Simulation summary

We ran transition-state theory on r2SCAN+rVV10 on the reaction [C2H3O2]* + Ru(tmm)(CO)3 → [C2H3O2]Ru(tmm)(CO)2* + CO (Ru(tmm)(CO)3 = tricarbonyl(trimethylenemethane)ruthenium) at a full inhibitor layer of acetic acid (bound by AcOH + NH2* → C2H3O2* + NH3; 4.3 per nm²), less one molecule per cell, on amorphous Si3N4 with 4.3×10¹⁴ cm⁻² NH2 and 4.3×10¹⁴ cm⁻² NH (lateral cell area 1.16 nm², under 10 Pa of gas) (remark: not checked against measurements; an unconfirmed saddle; its edge-sharing tetrahedra may be unusually reactive; one patch of a glass that a learned potential made; the slab has a lower form; with estimated vibrations) and found that its log10 of the site-normalised net rate (s⁻¹) at 150 °C, parallel reactions not considered is -13.7, its log10 of the site-normalised net rate (s⁻¹) at 250 °C, parallel reactions not considered is -11.1 and its log10 of the site-normalised net rate (s⁻¹) at 350 °C, parallel reactions not considered is -9.3.
When the reaction MoCl5 → MoCl4* + Cl* at a full inhibitor layer of methanesulfonic acid (bound by MeSO3H → CH3SO3* + ½ H2; 6.1 per nm²) on clean W(110) surface (lateral cell area 1.48 nm², under 10 Pa of gas) is calculated with transition-state theory on rev-vdW-DF2//r2SCAN+rVV10 (remark: not checked against measurements; each molecule is taken to wait as the bound ion; from a constrained structure, not a true saddle; the adsorbed precursor is ionized, so this holds only at about one per cell; the final products' energy is unknown; with estimated vibrations), the log10 of the site-normalised net rate (s⁻¹) at 250 °C, parallel reactions not considered is -33.0, the log10 of the site-normalised net rate (s⁻¹) at 400 °C, parallel reactions not considered is -24.7 and the log10 of the site-normalised net rate (s⁻¹) at 550 °C, parallel reactions not considered is -20.4.
When the reaction MoO2Cl2 → MoO2Cl* + Cl* at a full inhibitor layer of 3-hexyne (bound by hexyne + H* → C6H11*; 2.5 per nm²) on a-HfO2 slab with 6.7 surface OH per nm² (lateral cell area 1.19 nm², under 10 Pa of gas) is calculated with transition-state theory on optB88-vdW//r2SCAN+rVV10 (remark: not checked against measurements; from a constrained structure, not a true saddle; one patch of a glass that a learned potential made; the product can fall back, so it assumes a further step that takes 1 s; the true top may be higher; with estimated vibrations), the log10 of the site-normalised net rate (s⁻¹) at 250 °C, parallel reactions not considered is -7.7, the log10 of the site-normalised net rate (s⁻¹) at 400 °C, parallel reactions not considered is -9.1 and the log10 of the site-normalised net rate (s⁻¹) at 550 °C, parallel reactions not considered is -9.9.
We ran transition-state theory on ωB97M-V//r2SCAN+rVV10 on the reaction [C2H3O2]* + HfCpCl3 → Cl* + [C2H3O2]Hf(C5H5)Cl2 (HfCpCl3 = trichloro(cyclopentadienyl)hafnium) at a full inhibitor layer of acetic acid (bound by AcOH + OH* → C2H3O2* + H2O; 3.4 per nm²) on a-SiO2 slab with 4.1 surface OH per nm² (lateral cell area 1.45 nm², under 10 Pa of gas) (remark: not checked against measurements; an unconfirmed saddle; one patch of a glass that a learned potential made; the slab has a lower form; with estimated vibrations) and found that its log10 of the site-normalised net rate (s⁻¹) at 150 °C, parallel reactions not considered is -3.1, its log10 of the site-normalised net rate (s⁻¹) at 250 °C, parallel reactions not considered is -3.0 and its log10 of the site-normalised net rate (s⁻¹) at 350 °C, parallel reactions not considered is -2.9.
We ran transition-state theory on optB88-vdW//r2SCAN+rVV10 on the reaction [C4H9S]* + Ru(tmm)(CO)3 → [C4H9S]Ru(tmm)(CO)2* + CO (Ru(tmm)(CO)3 = tricarbonyl(trimethylenemethane)ruthenium) at a full inhibitor layer of butanethiol (bound by BuSH → C4H9S* + ½ H2; 5.6 per nm²) on bare TiN(100) (1.78 nm² cell, gas at 10 Pa) (remark: not checked against measurements; from a constrained structure, not a true saddle; its electronic state is in doubt; the final products' energy is unknown; the reference layer relaxed to a lower form; with estimated vibrations) and found that its log10 of the site-normalised net rate (s⁻¹) at 150 °C, parallel reactions not considered is -58.4, its log10 of the site-normalised net rate (s⁻¹) at 250 °C, parallel reactions not considered is -47.7 and its log10 of the site-normalised net rate (s⁻¹) at 350 °C, parallel reactions not considered is -40.4.
When the reaction C4H9S* + H2O → BuSH + OH* at a full inhibitor layer of butanethiol (bound by BuSH → C4H9S* + ½ H2; 6.1 per nm²) on clean Cu(111) surface (lateral cell area 1.48 nm², under 10 Pa of gas) is calculated with transition-state theory on r2SCAN+rVV10 (remark: this method missed its lab check on layers' densities and losses; a higher saddle may lie on the way), the log10 of the site-normalised net rate (s⁻¹) at 150 °C, parallel reactions not considered is -12.7, the log10 of the site-normalised net rate (s⁻¹) at 250 °C, parallel reactions not considered is -9.0, the log10 of the site-normalised net rate (s⁻¹) at 350 °C, parallel reactions not considered is -6.8 and the log10 of the site-normalised net rate (s⁻¹) at 450 °C, parallel reactions not considered is -5.5.
We ran transition-state theory on ωB97M-V//r2SCAN+rVV10 on the reaction butanal → C4H7O* + H* (as an enolate) on a-Al2O3 slab with 7.2 surface OH per nm² (lateral cell area 1.11 nm², under 10 Pa of gas) (remark: r2SCAN+rVV10 missed its lab check on sticking probabilities; a by-product's leaving isn't counted; includes a surface proton's move; one patch of a glass that a learned potential made; the product can fall back, so it assumes a further step that takes 1 s; the slab has a lower form; with estimated vibrations) and found that its log10 of the site-normalised net rate (s⁻¹) at 150 °C, parallel reactions not considered is -10.7, its log10 of the site-normalised net rate (s⁻¹) at 250 °C, parallel reactions not considered is -11.4, its log10 of the site-normalised net rate (s⁻¹) at 350 °C, parallel reactions not considered is -11.9 and its log10 of the site-normalised net rate (s⁻¹) at 450 °C, parallel reactions not considered is -12.3.
We ran transition-state theory on optB88-vdW//r2SCAN+rVV10 on the reaction O-H* + Hf(OtBu)4 → O-Hf(OtBu)3* + tBuOH (Hf(OtBu)4 = tetrakis(tert-butoxo)hafnium) on Cu2O(100) with a bridging OH density of 5.6 nm⁻², as a model of the native oxide on Cu (lateral cell area 1.43 nm², under 10 Pa of gas) (remark: r2SCAN+rVV10 missed its lab check on sticking probabilities; crowded by its periodic images; includes a rearrangement of the surface) and found that its log10 of the site-normalised net rate (s⁻¹) at 150 °C, parallel reactions not considered is 4.1, its log10 of the site-normalised net rate (s⁻¹) at 250 °C, parallel reactions not considered is 4.0, its log10 of the site-normalised net rate (s⁻¹) at 350 °C, parallel reactions not considered is 3.1 and its log10 of the site-normalised net rate (s⁻¹) at 450 °C, parallel reactions not considered is 1.9.
When the reaction Ru(dmbd)(CO)3 → C9H9O3Ru* + H* (by C-H scission; Ru(dmbd)(CO)3 = tricarbonyl(2,3-dimethylbutadiene)ruthenium) at a full inhibitor layer of (dimethylamino)trimethylsilane (bound by SiMe3(NMe2) → SiC5H14N* + ½ H2; 1.9 per nm²) on clean Ru(0001) surface (lateral cell area 1.57 nm², under 10 Pa of gas) is calculated with transition-state theory on r2SCAN+rVV10 (remark: not checked against measurements; assumes that the H is carried off; the inhibitors move aside, over an unknown barrier; with estimated vibrations), the log10 of the site-normalised net rate (s⁻¹) at 150 °C, parallel reactions not considered is -10.0, the log10 of the site-normalised net rate (s⁻¹) at 250 °C, parallel reactions not considered is -8.6 and the log10 of the site-normalised net rate (s⁻¹) at 350 °C, parallel reactions not considered is -7.7.
When the reaction Si-H* + Hf(NMe2)4 → Si-Hf(NMe2)3* + HNMe2 (Hf(NMe2)4 = tetrakis(dimethylamido)hafnium) at a full inhibitor layer of butylphosphonic acid (bound by BuPO3H2 + H* → PC4H10O3* + H2; 5.1 per nm²) on Si(100)-(2×1), with one H on each dimer atom (1.18 nm² cell, gas at 10 Pa) is calculated with transition-state theory on r2SCAN+rVV10 (remark: not checked against measurements; a surface atom is drawn up, over an unknown barrier; from a constrained structure, not a true saddle; its electronic state is in doubt; other bonds change too; the final products' energy is unknown; with estimated vibrations), the log10 of the site-normalised net rate (s⁻¹) at 150 °C, parallel reactions not considered is -73.8, the log10 of the site-normalised net rate (s⁻¹) at 250 °C, parallel reactions not considered is -60.8 and the log10 of the site-normalised net rate (s⁻¹) at 350 °C, parallel reactions not considered is -51.8.
When the reaction C5H13O2Si* + H2 → C5H14O2Si + H* at a full inhibitor layer of trimethoxy(propyl)silane (bound by Si(nPr)(OMe)3 + H* → SiC5H13O2* + CH4O; 2.0 per nm²) on a-TiO2 slab with 4.1 surface OH per nm² (lateral cell area 1.46 nm², under 10 Pa of gas) is calculated with transition-state theory on r2SCAN+rVV10 (remark: this method missed its lab check on layers' densities and losses; one patch of a glass that a learned potential made; the loss may only thin the layer), the log10 of the site-normalised net rate (s⁻¹) at 150 °C, parallel reactions not considered is -23.7, the log10 of the site-normalised net rate (s⁻¹) at 250 °C, parallel reactions not considered is -18.7, the log10 of the site-normalised net rate (s⁻¹) at 350 °C, parallel reactions not considered is -15.2 and the log10 of the site-normalised net rate (s⁻¹) at 450 °C, parallel reactions not considered is -12.8.
When the reaction MoOCl4 → MoOCl3* + Cl* on bare WC(0001), ending in W (0.88 nm² cell, gas at 10 Pa) is calculated with transition-state theory on optB88-vdW//r2SCAN+rVV10 (remark: r2SCAN+rVV10 missed its lab check on sticking probabilities; an upper limit; no saddle was found), the log10 of the site-normalised net rate (s⁻¹) at 150 °C, parallel reactions not considered is 4.2, the log10 of the site-normalised net rate (s⁻¹) at 250 °C, parallel reactions not considered is 4.2, the log10 of the site-normalised net rate (s⁻¹) at 350 °C, parallel reactions not considered is 4.1 and the log10 of the site-normalised net rate (s⁻¹) at 450 °C, parallel reactions not considered is 4.1.